First-principles data

Compound; System; Method; Remark; Result
amorphous SiO2 with 4.1 OH per nm²; "RuO4 adsorbed on a full inhibitor layer of butanoic acid (bound by nPrCOOH + OH* → C4H7O2* + H2O; 3.4 per nm²), 1.45 nm² cell, gas at 10 Pa"; transition-state theory on r2SCAN+rVV10; "not checked against measurements; one patch of a glass that a learned potential made; the slab has a lower form; with estimated vibrations"; log10 of the equilibrium fractional coverage by the intact molecule at 250 °C, ignoring reactions -6.8
Ru(0001) (clean surface); "MoCl5 adsorbed on a full inhibitor layer of butanal (bound by butanal → C4H7O* + ½ H2; 3.8 per nm²), supercell area 1.57 nm², p_gas = 10 Pa"; transition-state theory on optB88-vdW//r2SCAN+rVV10; "not checked against measurements; it binds more strongly between the inhibitors; the adsorbed precursor is ionized, so this holds only at about one per cell; with estimated vibrations"; log10 of the equilibrium fractional coverage by the intact molecule at 400 °C, ignoring reactions -3.6
β-Si3N4(0001) surface terminated with 6.0 OH nm⁻² and 6.0 NH nm⁻²; "tetrakis(dimethylamido)hafnium adsorbed on a full inhibitor layer of bis(dimethylamino)dimethylsilane (bound by SiMe2(NMe2)2 + H* → SiC4H12N* + C2H7N; 2.0 per nm²), less one molecule per cell,, supercell area 1.50 nm², p_gas = 10 Pa"; transition-state theory on optB88-vdW//r2SCAN+rVV10; "not checked against measurements; the slab has a lower form; with estimated vibrations"; log10 of the equilibrium fractional coverage by the intact molecule at 250 °C, ignoring reactions -2.3
W(110) (clean surface); "(cyclopentadienyl)tris(dimethylamido)hafnium adsorbed on a full inhibitor layer of butylamine (bound by BuNH2 → C4H10N* + ½ H2; 6.1 per nm²), supercell area 1.48 nm², p_gas = 10 Pa"; transition-state theory on rev-vdW-DF2//r2SCAN+rVV10; "not checked against measurements; with estimated vibrations"; log10 of the equilibrium fractional coverage by the intact molecule at 250 °C, ignoring reactions -11.0